DFT results

Within ωB97M-V/SMD//B3LYP-D4, the aqueous oxidation of the Si-H bond of Si(AsH2)(SiH3)(OH)-H (a cluster model of silicon with arsenic) by HO2⁻ (1 M etchant, +3 explicit H2O, multi-step oxidation) (remark: this method missed its lab check; probably too high, as this functional overestimates saddles with a long O-O bond) is found to have an electronic energy of the second transition state relative to the separated reactants (H-O forms, Si-H breaks and O-O breaks) of 5.3 kJ/mol.
Within HSE06 hybrid DFT, near-interfacial oxygen vacancy in the HfO$_2$/GaN(0001) system (amorphous HfO$_2$ on GaN(0001) (Ga face), interface no. 1, 2.5 Å from the interface into the HfO$_2$, site with 3 Hf nearest neighbours) (remark: one site in one model; one charge is only metastable; a lower structure may be missing; this method missed its lab check; includes rebonding) is found to have a vertical level above valence band of GaN (charge +1 to +2) of 2.40 eV, a relaxation energy after the vertical transition (charge +1 to +2) of 1.37 eV and a mass-weighted displacement ΔQ between the charge states (+2/+1) of 6.0 amu^½ Å.